Compound, Method, Remark, Result
Co3Rh electrode on a-ZrO2, r2SCAN, a learned potential made the glass; this method failed a lab check: effective work function on HfO₂, effective metal work function 4.475 eV
ZnGa2Se4(100) with a NbGa3(001) overlayer, r2SCAN+rVV10 with HSE06 band edges, this method failed a lab check: a barrier's change between two metals on one substrate, n-type Schottky barrier height 1.49 eV; p-type Schottky barrier height 0.93 eV